Computed values

Mo in place of one Si atom 5.1 Å below the Si/Ti-terminated Ti5Si3(0001) surface by BEEF-vdW on rescaled rev-vdW-DF2 geometries (remark: the same calculation in rev-vdW-DF2 missed its lab check on pure metals) → substitution energy of Mo for Si relative to bulk Mo and bulk Si 2.93 eV
S on one top-plane N site of the N-terminated ε-TaN(10-11) surface by RPBE on rescaled rev-vdW-DF2 geometries (remark: the same calculation in rev-vdW-DF2 missed its lab check on pure metals) → substitution energy (S taken from gaseous H2S minus H2, N returned to gaseous NH3 minus 3/2 H2) -0.98 eV, segregation energy E_seg with respect to the same type of site at a depth of 4.8 Å (negative if this site is favoured) -3.68 eV
Zn in place of one Ti atom 5.1 Å below the Si/Ti-terminated TiSi(210) surface, axes b < c < a by r²SCAN+rVV10 on rescaled rev-vdW-DF2 geometries (remark: the same calculation in rev-vdW-DF2 missed its lab check on pure metals) → substitution energy of Zn for Ti relative to bulk Zn and bulk Ti 3.36 eV
Ni2Si(100) (δ phase, Ni termination) with Pd on one top-plane Ni site, cell edges b₀ < a₀ < c₀ by BEEF-vdW on rescaled rev-vdW-DF2 geometries (remark: the same calculation in rev-vdW-DF2 missed its lab check on pure metals; the clean slab may be magnetic) → E_sub (Pd from Pd(s), Ni to FM Ni(s)) -0.42 eV
Pd in place of one Zr atom 1.1 Å below the Si-terminated ZrSi2(021) surface, axes c < a < b by RPBE on rescaled rev-vdW-DF2 geometries (remark: the same calculation in rev-vdW-DF2 missed its lab check on pure metals) → substitution energy of Pd for Zr relative to bulk Pd and bulk Zr 1.60 eV, segregation energy E_seg with respect to the same type of site at a depth of 4.6 Å (negative if this site is favoured) -1.16 eV
Si substituting for one Ti atom 0.2 Å below the (100) surface of TiN by rev-vdW-DF2 (remark: this method missed its lab check on pure metals) → substitution energy of Si for Ti relative to bulk Si and bulk Ti 3.57 eV
S in place of one Ti atom 2.8 Å below the Si/Ti-terminated C54-TiSi2(131) surface, axes a < b < c, S relaxes off the site by RPBE on rescaled rev-vdW-DF2 geometries (remark: the same calculation in rev-vdW-DF2 missed its lab check on pure metals; metastable, as a structure with a displaced host atom lies lower) → substitution energy of S for Ti (S referenced to gas-phase H2S minus H2, Ti to solid Ti) 3.98 eV, segregation energy E_seg with respect to the same type of site at a depth of 4.6 Å (negative if this site is favoured) 0.09 eV
In_Si in NiSi(010) (Ni/Si-terminated, site depth 3.3 Å), cell edges b₀ < a₀ < c₀ by BEEF-vdW on rescaled rev-vdW-DF2 geometries (remark: the same calculation in rev-vdW-DF2 missed its lab check on pure metals) → ΔE for host + InH3(g) → host with In in place of one Si + 3/2 H2(g) + Si(s) -0.69 eV, segregation energy E_seg with respect to the same type of site at a depth of 5.0 Å (negative if this site is favoured) -0.15 eV
Ti in place of one Mo atom 0.1 Å below the Mo/Si-terminated tetragonal MoSi2(110) surface by rev-vdW-DF2 (remark: this method missed its lab check on pure metals) → substitution energy of Ti for Mo relative to bulk Ti and bulk Mo -0.48 eV, segregation energy E_seg with respect to the same type of site at a depth of 4.6 Å (negative if this site is favoured) -0.74 eV
Pt in place of one Ru atom in the top plane of the Ru(10-11) surface by r²SCAN+rVV10 on rescaled rev-vdW-DF2 geometries (remark: the same calculation in rev-vdW-DF2 missed its lab check on pure metals) → substitution energy of Pt for Ru relative to bulk Pt and bulk Ru -0.88 eV, segregation energy E_seg with respect to the same type of site at a depth of 4.4 Å (negative if this site is favoured) -0.85 eV
Bi on Nb's site in amorphous Ni60Nb40, mean over sites by RPBE on r²SCAN geometries (remark: not checked against measurements; a learned potential made the glass; only 2 sites gave a value) → substitutional defect formation energy (bulk Bi and bulk Nb reservoirs) 1.04 eV
K on Ti's site in amorphous Ru50Ti50, mean over sites by r²SCAN (remark: not checked against measurements; a learned potential made the glass; only 1 site gave a value) → substitutional defect formation energy (bulk K and bulk Ti reservoirs) 5.57 eV
substitutional P at the Si site 2.1 Å below the Sc-terminated ScSi(010) surface, c < a < b setting by r²SCAN+rVV10 on rescaled rev-vdW-DF2 geometries (remark: the same calculation in rev-vdW-DF2 missed its lab check on pure metals; run without spin, though it may be magnetic) → ΔE for host + PH3(g) → host with P in place of one Si + 3/2 H2(g) + Si(s) -0.81 eV
substitutional Ir impurity at a lattice site 2.3 Å beneath the (111) surface of Pd by RPBE on rescaled rev-vdW-DF2 geometries (remark: the same calculation in rev-vdW-DF2 missed its lab check on pure metals) → substitution energy of Ir for Pd relative to bulk Ir and bulk Pd 0.47 eV, segregation energy E_seg with respect to the same type of site at a depth of 4.5 Å (negative if this site is favoured) 0.03 eV
H substituting for one Ir atom in the first layer of the Ir(100) surface, H sitting off-center within the vacancy, E_f of the vacancy included by r²SCAN+rVV10 on rescaled rev-vdW-DF2 geometries (remark: the same calculation in rev-vdW-DF2 missed its lab check on pure metals; the real surface reconstructs, unlike this one; metastable, as the impurity lies lower away from the site) → E_f(H_Ir) with μ_H = ½ E(H2, g) and μ_Ir from bulk Ir 0.79 eV, segregation energy E_seg with respect to the same type of site at a depth of 3.8 Å (negative if this site is favoured) -1.22 eV
Zn in place of one Ti atom 2.2 Å below the Ti(0001) surface by r²SCAN+rVV10 on rescaled rev-vdW-DF2 geometries (remark: the same calculation in rev-vdW-DF2 missed its lab check on pure metals; magnetic, but relaxed without spin) → substitution energy of Zn for Ti relative to bulk Zn and bulk Ti -0.24 eV, segregation energy E_seg with respect to the same type of site at a depth of 4.5 Å (negative if this site is favoured) 0.16 eV
Si-terminated TaSi2(10-12) slab with Zr substituted at one Si site 0.4 Å below the surface by rev-vdW-DF2 (remark: this method missed its lab check on pure metals) → substitution energy of Zr for Si relative to bulk Zr and bulk Si 0.58 eV, segregation energy E_seg with respect to the same type of site at a depth of 4.2 Å (negative if this site is favoured) -1.14 eV
substitutional Zr impurity at a lattice site 4.1 Å beneath the (111) surface of Cu by RPBE on rescaled rev-vdW-DF2 geometries (remark: the same calculation in rev-vdW-DF2 missed its lab check on pure metals) → substitution energy of Zr for Cu relative to bulk Zr and bulk Cu 0.43 eV
Ta-for-Zr substitution in amorphous Ni50Zr50, mean value over the sites sampled by RPBE on r²SCAN geometries (remark: not checked against measurements; a learned potential made the glass; only 2 sites gave a value) → substitutional defect formation energy (bulk Ta and bulk Zr reservoirs) 0.43 eV
H in place of one Si atom 4.2 Å below the Si-terminated MnP-type RhSi(011) surface, axes b < a < c, H sits at the side of the vacancy, whose formation is included by RPBE on rescaled rev-vdW-DF2 geometries (remark: the same calculation in rev-vdW-DF2 missed its lab check on pure metals) → E_f(H_Si) with μ_H = ½ E(H2, g) and μ_Si from bulk Si 2.56 eV
Br_Si in CoSi2(110) (Co/Si-terminated, site depth 3.8 Å) by r²SCAN+rVV10 on rescaled rev-vdW-DF2 geometries (remark: the same calculation in rev-vdW-DF2 missed its lab check on pure metals) → Br-for-Si substitutional energy with μ(Br) = E(HBr, gas) − ½E(H2, gas) and μ(Si) = E(solid Si) per atom 3.70 eV
B-for-Ru substitution in amorphous Ru37Ta37N26, mean value over the sites sampled by PBEsol on r²SCAN geometries (remark: not checked against measurements; a learned potential made the glass; only 2 sites gave a value) → substitutional defect formation energy (bulk B and bulk Ru reservoirs) 0.48 eV
Ir in place of one Al atom in the top plane of the Al/Ru-terminated RuAl(110) surface by BEEF-vdW on rescaled rev-vdW-DF2 geometries (remark: the same calculation in rev-vdW-DF2 missed its lab check on pure metals) → substitution energy of Ir for Al relative to bulk Ir and bulk Al 1.82 eV, segregation energy E_seg with respect to the same type of site at a depth of 4.2 Å (negative if this site is favoured) -0.28 eV
single Zr_Al defect in the first atomic layer of CoAl(110) (Al/Co termination) by r²SCAN+rVV10 on rescaled rev-vdW-DF2 geometries (remark: the same calculation in rev-vdW-DF2 missed its lab check on pure metals; the slab may have a lower magnetic state) → substitution energy of Zr for Al relative to bulk Zr and bulk Al -0.07 eV, segregation energy E_seg with respect to the same type of site at a depth of 4.1 Å (negative if this site is favoured) -1.29 eV